Calculations on the complex formed by Mn incorporated on the Ga sublattice and an interstitial Be atom in wurtzite gallium nitride (space group P63mc, #186) (charge +1, spin 5/2, about Cs symmetry, nucleus: Ga with 4 N at 1.90 to 1.96 Å, 3.0 Å from the atom with the most spin, mean of 2 alike) with DD-PBE0 on HSE06 geometries (remark: the isotropic part lacks core polarization) yield an isotropic hyperfine parameter a(⁶⁹Ga) of 8.18 MHz and an axial hyperfine coupling constant b of ⁶⁹Ga (with A∥ = a + 2b) of 0.78 MHz.